DFT results

formula; case; method; remark; binding energy (positive if bound) relative to interstitial H 9.1 Å into the In0.5Ga0.5As (Fermi level at the VBM of In0.5Ga0.5As) [eV]; binding energy (positive if bound) relative to interstitial H 9.1 Å into the In0.5Ga0.5As (Fermi level at mid-gap of In0.5Ga0.5As) [eV]; binding energy (positive if bound) relative to interstitial H 9.1 Å into the In0.5Ga0.5As (Fermi level at the CBM of In0.5Ga0.5As) [eV]
As dangling bond (backed by one As, one Ga and one In) with added H near the interface of Al2O3 on As-terminated In0.5Ga0.5As(001); depth 0.9 Å in the In₀.₅Ga₀.₅As, upper As-terminated (001) face against Al₂O₃, interface 1; r2SCAN; "one site in one model; a lower structure may be missing; not checked against measurements"; 1.25; 1.25; 1.25